DFT results

1. orthorhombic Rb2BaInSb2 [Pmc21], 121Sb Mössbauer spectrum: r²SCAN+rVV10 mean isomer shift against InSb 0.28 mm/s
2. tetragonal AgInBi2 [P4/mmm]: r²SCAN+rVV10 mean Bader basin volume (Ag) 20.4 Å³, mean Bader basin volume (In) 26.9 Å³, mean Bader basin volume (Bi) 29.4 Å³
3. cubic Ir2ZnAl [Fm-3m]: r2SCAN (remark: metallic, and in good metals electrons carry most of the heat) electronic thermal conductivity by Wiedemann Franz at 300 K 280 W/(m K), bulk over shear modulus 1.97, longitudinal sound speed 5.28 km/s, transverse sound speed 2.91 km/s, mean sound speed 3.24 km/s, Debye temperature 406 K, minimum lattice thermal conductivity 1.1 W/(m K)
4. monoclinic K2Pd(SCN)4 [P21/c]: r2SCAN computed band gap 1.87 eV
5. rhombohedral Au2GeTe [R-3m]: r2SCAN permittivity at 633 nm (ε1) -21, permittivity at 633 nm (ε2) 18
6. tetragonal Cu2AuPS4 [I-42m]: r2SCAN electron mass (in the ab plane) 0.21 m_e, electron mass (along c) 0.23 m_e
7. monoclinic Sc2Pd3Zn4 [C2/m]: r2SCAN elastic constant (C46) -17.4 GPa
8. monoclinic Cs2CeU2Se6 [C2/m]: r²SCAN+rVV10 net moment 0.55 μB per atom
9. rhombohedral K4MgU3N8 [R-3m]: r2SCAN mean Bader basin volume (K) 19.1 Å³, mean Bader basin volume (Mg) 5.8 Å³, mean Bader basin volume (U) 15.8 Å³, mean Bader basin volume (N) 16.5 Å³
10. hexagonal RbGe3TaO9 [P-6c2]: r²SCAN shifted to the HSE06 gap refractive index at long wavelengths 1.71, electronic permittivity 2.92, refractive index at 589 nm 1.73, birefringence at long wavelengths 0.026, birefringence at 589 nm 0.030, Abbe number 43
11. Ba2Mg5Zn5 [Pmmm]: r2SCAN bulk modulus 38 GPa
12. monoclinic Al2AmBr8 [P2/c]: r²SCAN+rVV10 site moments (Am) 6.71 μB